According to DFT (r2SCAN), MgCd4SSe4 (Imm2) has a lowest zone-center optical phonon frequency (negative if imaginary) of 35.81 1/cm, an isotropic average of the lattice thermal conductivity tensor at 300 K of 5.146 W/m·K and an isotopically pure lattice thermal conductivity κ_pure at 300 K, averaged over x, y and z of 5.248 W/m·K.

According to DFT (r2SCAN), SnSi3 (R-3m) (on the lattice of GeSi3) has a lowest zone-center optical phonon frequency (negative if imaginary) of 45.47 1/cm.

At the SevenNet-l3i5 (machine-learned potential) level, CoSb2-type iridium pernitride (+2.4% uniaxial strain along [010]) shows a lowest zone-center optical phonon frequency (negative if imaginary) of 117.8 1/cm.

According to DFT (PBEsol), WRu2Si (P4/mmm) has a lowest zone-center optical phonon frequency (negative if imaginary) of 138.3 1/cm.

At the DFT (r2SCAN) level, Cd3SSe2 (P3m1) shows a lowest zone-center optical phonon frequency (negative if imaginary) of 22.15 1/cm, an isotropic average of the lattice thermal conductivity tensor at 300 K of 6.147 W/m·K, a lattice thermal conductivity perpendicular to the c axis at 300 K of 6.741 W/m·K and an isotopically pure lattice thermal conductivity κ_pure at 300 K, averaged over x, y and z of 6.285 W/m·K.

At the EAM (force field) level, PtCu2Al2 (Cm) shows a lowest zone-center optical phonon frequency (negative if imaginary) of 110.5 1/cm.

According to PET-OMat-S (machine-learned potential), CdGa2O4 (Fd-3m) (on the lattice of ZnGa2O4) has a lowest zone-center optical phonon frequency (negative if imaginary) of 127.1 1/cm.

According to rigid-ion Morse (force field), MgNiO2 (I4_1/amd) (+2% biaxial strain in the (001) plane, other dimensions held) (remark: not the ground state) has a lowest zone-center optical phonon frequency (negative if imaginary) of 171.4 1/cm.